Calculated properties

amorphous InGaZnO4 (cooled at 270 K/ps), O atom (bonded to 2 In and 1 Zn at 1.91 to 2.07 Å), defect-free, quenched sample 2 / HSE06 on r2SCAN geometries (remark: such values missed their lab check; a learned potential made the glass) / quadrupole coupling C_Q of ¹⁷O 4.88 MHz